Compound, Symmetry, Functional, Quadrupole coupling size (V) [MHz], Highest NQR line (V) [MHz]
HfV2F8, C2/m, r²SCAN+U, 2.58, 0.546